{"compound": "monoclinic Ta3Nb3Br16", "space_group": "Cm", "method": "PBE+D3(BJ)", "enthalpy of formation [eV atom⁻¹]": -1.1}
{"compound": "rhombohedral LaAlO3", "space_group": "R-3c", "system": "+1% biaxial strain in the (11-20) plane", "method": "LDA", "me* [m₀]": 0.56}